We ran r2SCAN+U+rVV10 on Cs4CuSb2Cl12 (C2/m) and found that its 5p orbital population per Sb atom (occupied states) is 2.0, its 3p orbital population per Cl atom (occupied states) is 5.5 and its normalized first moment of the occupied Cl 3p projected density of states about the VBM is -2.67 eV.

When SnLiKBr6 (P-31c) is calculated with r2SCAN+rVV10, the 3p orbital population per K atom (occupied states) is 6.0, the normalized first moment of the occupied K 3p projected density of states about the VBM is -11.73 eV, the 5s orbital population per Sn atom (occupied states) is 1.2, the normalized first moment of the occupied Sn 5s projected density of states about the VBM is -7.12 eV, the 5p orbital population per Sn atom (occupied states) is 1.9 and the 4p orbital population per Br atom (occupied states) is 5.4.

When FeRbF4 (Pmmn) is calculated with r2SCAN+U, the 4p orbital population per Rb atom (occupied states) is 6.0, the normalized first moment of the occupied Rb 4p projected density of states about the VBM is -7.57 eV, the 3d orbital population per Fe atom (occupied states) is 5.5, the normalized first moment of the occupied Fe 3d projected density of states about the VBM is -5.18 eV, the 2p orbital population per F atom (occupied states) is 5.7 and the normalized first moment of the occupied F 2p projected density of states about the VBM is -2.25 eV.

When La2NSe (R-3m) is calculated with r²SCAN, the 5d orbital population per La atom (occupied states) is 1.7, the E_F-referenced center of mass of the occupied La 5d partial DOS is -2.72 eV, the 4f orbital population per La atom (occupied states) is 0.2, the E_F-referenced center of mass of the occupied La 4f partial DOS is -2.51 eV, the 2p orbital population per N atom (occupied states) is 4.0 and the E_F-referenced center of mass of the occupied N 2p partial DOS is -2.75 eV.

We ran r2SCAN+rVV10 on InBi3Se6 (R3m) and found that its 4p orbital population per Se atom (occupied states) is 4.5 and its normalized first moment of the occupied Se 4p projected density of states about the VBM is -2.46 eV.

We ran r²SCAN on Ba5Sr2Ca4 (C2/m) and found that its 5p orbital population per Ba atom (occupied states) is 6.0 and its E_F-referenced center of mass of the occupied Ba 5p partial DOS is -14.69 eV.

We ran r²SCAN on NaGdS2O8 (P21/m) and found that its 2p orbital population per O atom (occupied states) is 4.9 and its normalized first moment of the occupied O 2p projected density of states about the VBM is -2.92 eV.

We ran r²SCAN on Ba2TlKF8 (P2/m) and found that its 5p orbital population per Ba atom (occupied states) is 5.9, its normalized first moment of the occupied Ba 5p projected density of states about the VBM is -8.69 eV, its 2p orbital population per F atom (occupied states) is 5.7 and its normalized first moment of the occupied F 2p projected density of states about the VBM is -1.45 eV.

We ran r²SCAN on RbH3As4O12 (P1) and found that its 4p orbital population per Rb atom (occupied states) is 6.0, its normalized first moment of the occupied Rb 4p projected density of states about the VBM is -7.36 eV, its 1s orbital population per H atom (occupied states) is 0.3, its normalized first moment of the occupied H 1s projected density of states about the VBM is -6.16 eV, its 4s orbital population per As atom (occupied states) is 0.6 and its normalized first moment of the occupied As 4s projected density of states about the VBM is -9.40 eV.

We ran r²SCAN on BaBeSiO4 (Cm) and found that its 5p orbital population per Ba atom (occupied states) is 5.9, its normalized first moment of the occupied Ba 5p projected density of states about the VBM is -10.53 eV, its 3p orbital population per Si atom (occupied states) is 1.0, its normalized first moment of the occupied Si 3p projected density of states about the VBM is -4.03 eV, its 2p orbital population per O atom (occupied states) is 5.2 and its normalized first moment of the occupied O 2p projected density of states about the VBM is -2.39 eV.

We ran r²SCAN on La2CaS2F4 (I4/mmm) and found that its 5d orbital population per La atom (occupied states) is 1.4, its normalized first moment of the occupied La 5d projected density of states about the VBM is -3.35 eV, its 4f orbital population per La atom (occupied states) is 0.2, its normalized first moment of the occupied La 4f projected density of states about the VBM is -2.00 eV, its 3p orbital population per S atom (occupied states) is 4.6 and its normalized first moment of the occupied S 3p projected density of states about the VBM is -1.28 eV.

We ran r2SCAN+rVV10 on NiLa2Sb (Pnma) and found that its 5s orbital population per Sb atom (occupied states) is 1.5, its E_F-referenced center of mass of the occupied Sb 5s partial DOS is -9.42 eV, its 5p orbital population per Sb atom (occupied states) is 3.7 and its E_F-referenced center of mass of the occupied Sb 5p partial DOS is -2.67 eV.